Calculated properties

N substituting for O near the SiO₂/GaN interfaces on both polar faces (1.3 Å from the Ga-face GaN (0001) interface (interface 1) into the amorphous SiO₂, bonded to 1 Ga + 1 Si) was studied in DFT-HSE06 (remark: one site in one model; shallow levels aren't counted; includes a wider rearrangement of the stack), where its preferred charge state in the p-type limit (Fermi level at the GaN VBM) equals 3 e and its q(E_F = E_CBM), GaN equals -1 e.
interstitial H near the interface of Si3N4 on the polar faces of GaN (2.3 Å into the GaN from interface 1, the Ga face, (0001), of GaN against Si3N4, bonded to 1 N at charge +1, bonded to 2 Ga at charge -1) was studied in HISS (remark: one site in one model; shallow levels aren't counted), where its preferred charge state in the p-type limit (Fermi level at the GaN VBM) equals 1 e and its q(E_F = E_CBM), GaN equals -1 e.
a Ga vacancy holding 3 added H near the Al₂O₃-on-GaN(0001) interface (3.4 Å from the Al₂O₃/Ga-face GaN(0001) interface (interface 1), on the GaN side) was studied in HISS (remark: one site in one model; shallow levels aren't counted; includes a wider rearrangement of the stack), where its preferred charge state in the p-type limit (Fermi level at the GaN VBM) equals 2 e and its q(E_F = E_CBM), GaN equals 0.00 e.
Within DFT-r2SCAN, missing N atom near the interface of a HfO₂ film on GaN(0001) (GaN side of interface 2, the N-face (000-1) of GaN facing HfO₂, 0.9 Å in, 3 Ga and 1 Hf neighbours) (remark: one site in one model; shallow levels aren't counted; the defect moves or rebonds away from this site; includes a wider rearrangement of the stack) is found to have a preferred charge state in the p-type limit (Fermi level at the GaN VBM) of 3 e and a q(E_F = E_CBM), GaN of -1 e.
interstitial O near the interface of Al2SiO5 on GaN(0001) (3.1 Å into the amorphous Al2SiO5 from interface 2, the N face, (000-1), of GaN against Al2SiO5, bonded to 1 Al + 1 O at charge +1, bonded to 1 Al + 1 Si at charge -2) was studied in TASK (remark: one site in one model; shallow levels aren't counted; includes a wider rearrangement of the stack; the defect moves or rebonds away from this site), where its preferred charge state in the p-type limit (Fermi level at the GaN VBM) equals 0.00 e and its q(E_F = E_CBM), GaN equals -2 e.
Within DFT-HSE06, near-interface Ga vacancy in a pseudomorphic Al₀.₅Ga₀.₅N/GaN(0001) heterostructure (1.0 Å inside GaN from its Ga-polar (0001) interface with Al₀.₅Ga₀.₅N (interface 1), bonded to 4 N) (remark: one site in one model; shallow levels aren't counted; the defect moves or rebonds away from this site; includes a wider rearrangement of the stack) is found to have a preferred charge state in the p-type limit (Fermi level at the GaN VBM) of 3 e and a q(E_F = E_CBM), GaN of -3 e.